With HSE06, we obtain for Ti3Ru4Ni2Al3 [P3m1, #156] (remark: doubtful: it includes the strain energy of another functional's geometry) an energy relative to the P-3m1 ordering with 67% unlike pairs of 5.628 meV/atom.